Simulation summary

Ta4TiVO12 (Cm) was studied in BEEF-vdW (remark: doubtful: it includes the strain energy of another functional's geometry), where its energy of mixing from Ta2TiO6 and Ta2VO6 in the Cm structure equals 0.455 meV/atom.